DFT results

Compound & Symmetry & Case & Theory & Remark & Bulk modulus B [GPa] \\
\hline
tetragonal Ba$_{2}$CoLiN & P4/mmm & - & PET-OMat-S (machine-learned potential) & - & 48 \\
tetragonal Sr$_{2}$PbO$_{4}$ & I4/mmm & - & BEEF-vdW & - & 88 \\
hexagonal MnPtFe$_{6}$ & P$\bar{6}$m2 & - & MACE-MPA-0 (machine-learned potential) & - & 116 \\
rhombohedral Re$_{3}$VS$_{4}$Te$_{4}$ & R3m & - & MACE-MPA-0 (machine-learned potential) & - & 77 \\
tetragonal LaRuC$_{2}$ & P4$_{1}$ & - & PET-OMAD-S (machine-learned potential) & - & 162 \\
monoclinic LiMgAg$_{2}$Au$_{3}$ & C2 & - & DFT-PBEsol & - & 92 \\
rhombohedral MgAl$_{2}$PbO$_{6}$ & R3 & - & MACE-MPA-0 (machine-learned potential) & - & 162 \\
orthorhombic MoTlOF$_{2}$ & Imma & C2/m configuration & PET-OMat-S (machine-learned potential) & doubtful: it relaxed to a cell whose proportions differ from the given one's by over 8% & 88 \\
tetragonal Ca$_{2}$Ir$_{4}$ZnGe$_{3}$ & P$\bar{4}$m2 & - & DFT-PBEsol & - & 148 \\
tetragonal MnCo$_{2}$PtNi$_{4}$ & P4/mmm & - & MACE-MPA-0 (machine-learned potential) & - & 192 \\
cubic Ru$_{3}$Ga & Fm$\bar{3}$m & - & DFT-PBEsol & - & 267 \\
monoclinic Ba$_{2}$InSnAs & P2$_{1}$/m & - & MACE-MPA-0 (machine-learned potential) & - & 27 \\
GeSi7C2 & R3m & - & SevenNet-0 (machine-learned potential) & - & 103 \\
rhombohedral La$_{3}$Se$_{4}$ & R$\bar{3}$m & - & rVV10 & - & 35 \\
Ba2PdSe & R-3m & - & DFT-PBEsol & - & 36 \\
trigonal Sc$_{3}$TaSn$_{2}$ & P$\bar{3}$m1 & - & DFT-PBEsol & - & 97 \\
hexagonal Mo$_{4}$CuGeC$_{2}$ & P$\bar{6}$m2 & - & DFT (r2SCAN) & - & 217 \\
monoclinic FePdSe$_{4}$ & P2$_{1}$/c & - & DFT-PBEsol & - & 122 \\
tetragonal Mg$_{6}$CdAl & P4/mmm & - & DFT-PBEsol & - & 45 \\
rhombohedral CdHg$_{2}$Zn$_{2}$Se$_{5}$ & R3m & - & DFT-PBEsol & - & 55 \\
monoclinic KTlIn$_{2}$Cl$_{4}$ & P2/m & - & PET-OMat-S (machine-learned potential) & - & 19 \\
MoFeIr2 & Pmmm & - & DFT-PBEsol & not the ground state & 303 \\
monoclinic Co$_{3}$IrGe$_{4}$ & C2/m & - & DFT (r2SCAN) & - & 160 \\
orthorhombic La$_{3}$Zn$_{2}$Sn$_{2}$ & Immm & - & MACE-MPA-0 (machine-learned potential) & - & 51 \\